Simulation summary

| compound | space group | functional | resistivity times mean free path along worst axis [×10⁻¹⁶ Ω m²] |
|---|---|---|---|
| tetragonal Cu1 H6 Sr2 | I4/mmm | DFT (r2SCAN) | 71.1 |